Computed values

freestanding (110)-oriented monoclinic ZrO₂ (P21/c) thin film with a thickness of 16 cation layers, adsorbate-free by r²SCAN+rVV10 (remark: not checked against measurements) -> mean cation Bader charge in cation layer 1 (counted from the surface, mean of both faces) 2.59 e, mean cation Bader charge in cation layer 2 (counted from the surface, mean of both faces) 2.65 e, mean cation Bader charge in cation layer 3 (counted from the surface, mean of both faces) 2.67 e, mean cation Bader charge in cation layer 4 (counted from the surface, mean of both faces) 2.67 e, mean cation Bader charge in cation layer 5 (counted from the surface, mean of both faces) 2.67 e, mean cation Bader charge in cation layer 6 (counted from the surface, mean of both faces) 2.67 e
vacuum-separated HfO₂ (111) slab containing 5 cation planes and constructed from the non-centrosymmetric orthorhombic structure (space group Pca2_1), polar axis along c, 1 O per surface replaced by 2 F each, per 45 Å² cell by r²SCAN+rVV10 (remark: not checked against measurements) -> mean cation Bader charge in cation layer 1 (counted from the polarization's positive face) 2.67 e, mean cation Bader charge in cation layer 2 (counted from the polarization's positive face) 2.66 e, mean cation Bader charge in cation layer 3 (counted from the polarization's positive face) 2.66 e, mean cation Bader charge in cation layer 4 (counted from the polarization's positive face) 2.67 e, mean cation Bader charge in cation layer 5 (counted from the polarization's positive face) 2.67 e
freestanding (110)-oriented monoclinic Hf₀.₅Zr₀.₅O₂ (P21/c) thin film with a thickness of 8 cation layers, Hf and Zr occupying alternate planes, -3% equibiaxial strain, adsorbate-free by r²SCAN+rVV10 (remark: not checked against measurements) -> mean cation Bader charge in cation layer 1 (counted from the face with the higher vacuum level) 2.58 e, mean cation Bader charge in cation layer 2 (counted from the face with the higher vacuum level) 2.63 e, mean cation Bader charge in cation layer 3 (counted from the face with the higher vacuum level) 2.65 e, mean cation Bader charge in cation layer 4 (counted from the face with the higher vacuum level) 2.65 e, mean cation Bader charge in cation layer 5 (counted from the face with the higher vacuum level) 2.65 e, mean cation Bader charge in cation layer 6 (counted from the face with the higher vacuum level) 2.65 e